Calculated properties

We ran r²SCAN on DyRh2Sn (Fm-3m) (remark: 4f moments left out) and found that its net moment is 0.18 μB/atom.
When tetragonal BeMn₂Si₂O₇ (P4̄2₁m) is calculated with r²SCAN, the net moment is 0.00 μB/atom.
When trigonal Sr₂YN₂ (P3̄m1) is calculated with GGA-PBEsol, the net moment is 0.00 μB/atom.
When rhombohedral K₂Na(SCN)₃ (R3) is calculated with r²SCAN, the net moment is 0.00 μB/atom.
When Li2NbN2 (P-3m1) is calculated with r²SCAN, the net moment is 0.00 μB/atom.
We ran HSE on rhombohedral Na₂GeTeO₆ (R3) and found that its net moment is 0.00 μB/atom.
When monoclinic SrSc₂Te₄ (P2/c) is calculated with r²SCAN+rVV10, the net moment is 0.00 μB/atom.
When monoclinic K₆ZrTi₂O₉ (Cm) is calculated with r²SCAN, the net moment is 0.00 μB/atom.
When hexagonal TaWSe₂S₂ (P6̄m2) is calculated with r²SCAN, the net moment is 0.00 μB/atom.
When cubic AgScS₂ (Fd3̄m) is calculated with r²SCAN+rVV10, the net moment is 0.00 μB/atom.
We ran r²SCAN on ScAs2O4Cl (Amm2) and found that its net moment is 0.00 μB/atom.
We ran r²SCAN+rVV10 on tetragonal MgNiGe (P4/nmm) and found that its net moment is 0.00 μB/atom.
We ran r²SCAN on hexagonal CaHgPb (P6₃mc) and found that its net moment is 0.00 μB/atom.
We ran r²SCAN+rVV10 on monoclinic BeICl (C2/c) and found that its net moment is 0.00 μB/atom.
When orthorhombic Na₄Ag₂Se₃ (Immm) is calculated with HSE, the net moment is 0.00 μB/atom.
When trigonal LaTaTeO₆ (P321) is calculated with r²SCAN, the net moment is 0.00 μB/atom.
We ran r²SCAN on tetragonal Pt₃Ga₂Al₃Si (I4̄m2) and found that its net moment is 0.00 μB/atom.
When monoclinic NbSeBr (C2/m) is calculated with r²SCAN+D4, the net moment is 0.00 μB/atom.
When PuNi3-type YIr₃ is calculated with r²SCAN, the net moment is 0.00 μB/atom.
When orthorhombic Li₁₂Cu₅Cl₉ (Amm2) is calculated with rev-vdW-DF2, the net moment is 0.00 μB/atom.
When tetragonal Na₂ZnSiTe₄ (I4̄) is calculated with r²SCAN+rVV10, the net moment is 0.00 μB/atom.
We ran r²SCAN on hexagonal BiTaS₂ (P6₃/mmc) and found that its net moment is 0.00 μB/atom.
We ran vdW-DF-cx on monoclinic NbOCl₂ (C2) and found that its net moment is 0.00 μB/atom.
When rhombohedral La₂OsI₂ (R3̄m) is calculated with rev-vdW-DF2, the net moment is 0.00 μB/atom.